Simulation summary

atomic N adsorbed on Rh(111) precovered with 1.3 hfac per nm², 1.57 nm² cell, hfac: hexafluoroacetylacetonate / r2SCAN+rVV10//rev-vdW-DF2 (remark: the same calculation in rev-vdW-DF2 missed its lab check on clean surfaces; the slab's lower magnetic state isn't used) / E$_{form}$ using NH$_{3}$ gas and H$_{2}$ gas as references: 0.41 eV
the reaction NH3* → NH2* + H* on Ru(10-15) precovered with 1.8 acac per nm², 1.69 nm² cell, acac: acetylacetonate / optB88-vdW//rev-vdW-DF2 (remark: the same calculation in rev-vdW-DF2 missed its lab check on clean surfaces' barriers) / intrinsic activation energy of the surface step, from the adsorbed reactant: 1.21 eV / activation energy of the reverse reaction from the separately adsorbed products: 1.45 eV
uncovered Cu(111) surface, reaction Pt(MeCp)Me3 → Pt(MeCp)Me2* + Me* (dissociative adsorption), A = 0.88 nm² per surface cell / r2SCAN+rVV10 (remark: crowded by its periodic images) / Bader atomic charge Q(Cu) of the reacting atom in the transition-state structure: 0.16 e / Bader atomic charge Q(Pt) of the reacting atom in the transition-state structure: 0.23 e / Bader atomic charge Q(C) of the reacting atom in the transition-state structure: -0.36 e
TiC in Fm-3m, beryllium diffusion by exchange with a vacancy, replacing titanium, with a titanium-site vacancy as its partner / r²SCAN / Bader charge of Be in the lowest-energy configuration: 1.66 e / m_Be, lowest-energy state: 0 Bohr magnetons / defect relaxation volume in the ground state: -2.8 Å³ / closest Be-C contact in the lowest-energy structure: 1.85 Å
GaAs, C$_{\mathrm{i}}$ defect, neutral charge state, spin moment 2 μ$_{B}$, defect density 1×10²⁰ cm⁻³ / PBEsol (partly with r2SCAN force constants) + T-matrix and Boltzmann transport (remark: the same calculation in r2SCAN missed its lab check; leaves out scattering by the defect's spin or reorientation; from a small supercell, whose images affect the defect strongly) / k$_{L}$ (T = 200 K): 29.4 W m-1 K-1 / k$_{L}$ (T = 400 K): 16.4 W m-1 K-1 / k$_{L}$ (T = 600 K): 11.4 W m-1 K-1
amorphous InGaZnO4 (cooled at 3 K/ps), O atom (bonded to 3 Ga; 3.09 Å from the defect) at an O vacancy holding one H (charge -1; as H on metal; the missing O was bonded to 2 In and 1 Zn; nearest metals In at 1.8 Å, In at 1.9 Å, Zn at 2.2 Å, Ga at 3.3 Å and Zn at 3.5 Å) / r²SCAN (remark: not checked against measurements; a learned potential made the glass; it may ionize in a larger cell; metals trap two of the electrons, and in HSE06 such forms are almost never as stable as charge +1; without the cell's charged background, about 0.2 eV higher per unit of positive charge; with the core hole its sign may differ) / O 1s XPS binding energy shift (initial-state approximation) referenced to the mean of all O sites in the defect-free film: 0.36 eV / O 1s binding energy shift without final-state effects, relative to the same atom in the absence of the defect: 0.03 eV
an O vacancy near the interface of HfO2 on Si(001), 1.1 Å into the amorphous HfO2 from interface 1, the upper (001) face of Si against HfO2, total charge 0, reaction: the O vacancy + H2 → 2 H on its cations / HSE06 (remark: one path at one site in one model; the bonds that change differ from those named; an end point may not be fully relaxed; more than one step, with one saddle converged; the path dips below its end; not checked against measurements) / reverse activation energy: 1.06 eV
polar orthorhombic (Pca2_1) Hf$_{0.5}$Zr$_{0.5}$O$_{2}$, Sr on 3.12% of cation sites, compensating O vacancies on 1.56% of O sites, uncompensated O vacancies on 1.56% of O sites, cell and ions relaxed to zero stress, single Zr$_{16}$Hf$_{15}$SrO$_{62}$ SQS cell, single-domain state, 1 along the long axis, 3 along P measured from the fluorite phase / r2SCAN+rVV10 / e33 (clamped-ion): 0.60 C/m2 / piezoelectric tensor component e33, internal-displacement contribution: -1.68 C/m2 / unrelaxed-ion elastic constant C33: 427 GPa
ordered Ga$_{0.5}$Al$_{0.5}$Sb in P-4m2, W$_{\mathrm{Al}}$ defect, atomically ordered alloy, growth limit most favourable to defect formation, tungsten and aluminum chemical potentials of 0 and -0.48 eV, respectively, measured from the elements / r2SCAN+rVV10 with HSE06 band edges (remark: not checked against measurements) / E$_{form}$ at the VBM (q = +1): 2.97 eV / E$_{form}$ at the VBM (q = 0): 3.62 eV / E$_{form}$ at the VBM (q = -1): 4.66 eV / formation energy ΔE$_{f}$ with the Fermi level at the center of the bandgap: 3.52 eV
ZrO$_{2}$ on Si(001) with an interfacial SiO$_{2}$ layer, Si atom (bonded to 1 H at 1.58 Å and 3 Si at 2.35 to 2.39 Å; bonded to the added H; 1.9 Å into the Si from the Si/SiO2 interface at the channel's upper face) at interstitial H (charge +1; 0.9 Å into the Si from the Si/SiO2 interface at the channel's upper face) in a stack / HSE06 ΔSCF (remark: atoms' shifts narrowly missed their lab check; one small model of the interface; the frozen core made Si's shifts 12% too large in test molecules) / defect-induced shift in the Si 2p binding energy of the same atom: 1.22 eV
corundum (Al$_{2}$O$_{3}$), Co$_{\mathrm{i}}$ defect, 300 K, defect conc. 1E20/cm3, q = +1, 2 unpaired e⁻, relaxation-time approx., excl. free-carrier scattering / r2SCAN + T-matrix and Boltzmann transport (remark: this method missed its lab check on dopants that give free carriers; the defect's scattering is probably a little low; leaves out scattering by the defect's spin or reorientation) / phonon frequency at 50% thermal conductivity accumulation: 3.9 THz / MFP below which phonons contribute 50% of the lattice thermal conductivity: 55 nm
bare m-HfO$_{2}$(001) surface, reacted hexafluoroacetylacetone (enol) (split into C5HF6O2 (on Hf and O) and H (on O)), coverage 0.95 × 10¹⁴ cm⁻² / r2SCAN on r2SCAN+rVV10 geometries (remark: the surface is metastable, as it has a lower form; other products may be lower) / adsorption-induced vacuum level shift ΔE$_{vac}$ (relative to the surface without adsorbate): 0.61 eV
Ta substituting for Co at the coincidence interface of Si-terminated CoSi$_{2}$(111) with two sheets of graphene, substituting for Co 0.5 Å from the interface plane, one solute atom per 1.10 nm², matched at 3:7 surface cells, rotated by 10.9°, graphene strained by 0.1% and 0.1% / r2SCAN+rVV10 (remark: not checked against measurements; an idealized interface, with no sites tried inside the graphene; the boundary rebuilt around the solute; the solute relaxes over 1 Å off that site) / segregation energy from its most stable form, off the lattice sites beside an empty Co site, in bulk CoSi2 (negative if bound): -1.74 eV
additional F atom in a-W$_{64}$B$_{20}$N$_{16}$, one cell, deepest site, neighbors: W (2.08 Å), W (2.18 Å), W (2.30 Å), ZPE excluded / RPBE on rescaled r2SCAN geometries (remark: not checked against measurements; a most stable site has a host atom moved to another place, and a lower one may have been missed; a learned potential made the glass) / absorption energy per atom at the most stable site relative to F$_{2}$ gas: -1.38 eV
carbon on the oxygen site with added hydrogen near the interface of a-HfO$_{2}$ on a-InGa$_{3}$Zn$_{2}$O$_{8}$, at a depth of 1.9 Å in amorphous InGa$_{3}$Zn$_{2}$O$_{8}$ from interface 1 / HISS (remark: one site in one model; includes a wider rearrangement of the stack; a lower state of another sort isn't counted; its depth differs with its charge; not checked against measurements) / E$_{bind}$ of H (isolated-atom reference, positive = stable against loss of the atom), same charge +3 with and without the atom: 2.57 eV
CHF$_{3}$ on the clean Ti-terminated TiN(111) surface, 1.08 intact molecules per nm² / vdW-DF2 (remark: the same calculation in r2SCAN+rVV10 missed its lab check) / adsorption energy E$_{ads}$ (negative = exothermic): -0.17 eV